Calculated properties

Formula  Case  Method  Remark  e²qQ/h for ¹⁷O [MHz]
baddeleyite-type hafnium oxide  Hf interstitial, charge +3, spin 1/2, about C1 symmetry, nucleus: O with 4 Hf at 2.04 to 2.22 Å, 2.04 Å from the atom with the most spin  DD-PBE0 on HSE06 geometries  the sign means little, as η is near 1  -1.65